Computed values

tetragonal MnFe2Pd2Ni7 in P-4m2, no. 115, Co_Pd defect, 1 of 8 replaced
functional: r²SCAN
substitution energy: 0.18 eV

hexagonal Mn2Ge in P6_3/mmc, no. 194, Ni_Ge defect, 1 of 12 replaced
functional: r²SCAN
substitution energy: 0.22 eV

monoclinic RbLiZnO2 in C2/m, no. 12
functional: MACE-MPA-0 (machine-learned potential)
bulk modulus B0: 48 GPa

PtOF2, Se_F defect (2-fold site) in a sheet, 1 of 16 replaced
functional: r²SCAN+D3(BJ)-ATM
remark: doubtful
electron affinity: 7.23 eV

orthorhombic FrHO in Cmc2_1, no. 36, neutral V_O defect, 36-atom supercell, referenced to the pure elements
functional: GGA-PBEsol
formation energy E_f: 3.79 eV

orthorhombic Rb2AgBr3Cl in Amm2, no. 38
functional: optB86b-vdW
remark: doubtful: it includes the strain energy of another functional's geometry
formation energy: -1.40 eV per atom

tetragonal Sc4MgZnGa2 in P4/mmm, no. 123
functional: DFT-LDA
remark: doubtful: it includes the strain energy of another functional's geometry
energy of mixing ΔE_mix (reference states: Sc2ZnGa and Sc2MgGa, both in space group Fm-3m): 0.833 meV per atom

tetragonal Ga4PAs2Sb in P-4m2, no. 115
functional: HLE17
computed widest DOS gap near the Fermi level EF: 0.406 eV
computed energy gap between occupied and unoccupied states: 0.406 eV

tetragonal CuAl6(0 0 1) surface in I4/mmm, no. 139, 13.4 Å slab
functional: r²SCAN
remark: doubtful: the k-mesh, or the interpolation on it, may be too coarse
density of states within about 0.2 eV of the Fermi energy: 0.455 states/eV per atom

cubic ScGa3N4 in P-43m, no. 215
functional: DFT-LDA
volume: 11.8 Å³/atom

orthorhombic Nb2IrPdSi2(0 1 0) surface in Pmc2_1, no. 26, 22.0 Å slab
functional: GGA-PBEsol
computed E_gap: 0.00 eV

tetragonal V8W in I4/mmm, no. 139
functional: SG4
computed E_gap: 0.00 eV

Pb3S2Se in Immm
functional: r²SCAN
remark: doubtful
orientationally averaged effective hole mass (harmonic average): 0.143 mₑ

monoclinic Zr6FeZn in C2/m, no. 12, neutral V_Zr defect (12-fold site), simulation box of 32 atoms
functional: HSE
remark: doubtful: the cells may be in different spin or electronic states, so their differences needn't come from the stated change
density of states within about 0.4 eV of the Fermi energy: 0.762 states/eV per atom
spin polarization near EF: -3.92 %
total spin moment per cell: 5.524 Bohr magnetons
maximum site-projected spin moment: 2.957 Bohr magnetons

Co2Pd2Ni3 in Imm2, (010) surface, 8.8 Å film
functional: SOGGA
electron work function: 4.82 eV

tetragonal Ga2SbBi in I-42d, no. 122
functional: MACE-MPA-0 (machine-learned potential)
formation energy: -0.08 eV per atom

orthorhombic Ag2H2F5 in Immm, no. 71
functional: GGA-PBEsol
remark: without LO-TO splitting
highest phonon wavenumber at q = 0 (without LO–TO splitting): 1951 cm^-1

tetragonal Nb2IrPd in P4/mmm, no. 123
functional: PET-MAD-S 1.6 (machine-learned potential)
volume: 16.1 Å³/atom

WMoCr in P3m1, neutral W vacancy (14-fold site), 36-atom cell
functional: GGA-PBEsol
density of states within about 0.4 eV of the Fermi energy: 0.724 states/eV per atom

monoclinic YIn2SnSe4 in P2/m, no. 10
functional: WC
density of states within about 0.4 eV of the Fermi energy: 0.331 states/eV per atom

AlB2-type MgB2
functional: r²SCAN+rVV10
formation energy: -0.19 eV per atom
measured: formation enthalpy -13.3 kcal/mol (298 K)

monoclinic Pt2Pd8Sn(0 0 1) surface in C2/m, no. 12, 5.9 Å slab
functional: HSE
remark: doubtful: it includes the strain energy of another functional's geometry
surface energy σ: 1.84 J m-2

hexagonal ThCd2(10-11) surface in P6/mmm, no. 191, 15.9 Å slab
functional: mBEEF
electron work function: 3.69 eV

monoclinic Pt2AgIrCu4Al12 in Cm, no. 8
functional: HSE
computed E_gap: 0.00 eV

hexagonal ZrNbW2N4 in P-6m2, no. 187
functional: r²SCAN
density of states within about 0.4 eV of the Fermi energy: 0.250 states/eV per atom

rhombohedral Cs2Rb2HgBi2(11-20) surface in R-3m, no. 166, 9.5 Å slab
functional: HSE
VBM depth below vacuum: 2.97 eV

orthorhombic TiVO4 in Pmc2_1, no. 26
functional: GGA-PBEsol
volume: 16.0 Å³/atom

cubic Hf6PtSn in Pm-3, no. 200, neutral Sn_Pt defect, simulation box of 32 atoms
functional: r²SCAN+SOC
density of states within about 0.4 eV of the Fermi energy: 0.782 states/eV per atom

Ti5Pd3 in P4/mmm, (110) surface, 4.1 Å film
functional: N12
electron work function: 3.47 eV

hexagonal Nb2Mn3Ge in P6_3/mmc, no. 194
functional: r²SCAN
density of states within about 0.4 eV of the Fermi energy: 0.844 states/eV per atom
spin polarization near EF: 0.38 %
maximum site-projected spin moment: 2.107 Bohr magnetons

HfNb2Mo3N6 in P312
functional: GGA-PBEsol
density of states within about 0.4 eV of the Fermi energy: 0.375 states/eV per atom

cubic Pt(3 1 1) surface in Fm-3m, no. 225, 7.1 Å slab
functional: GGA-PBEsol
electron work function: 5.72 eV
measured: Pt (Fm-3m): work function 5.22 eV (photoelectric)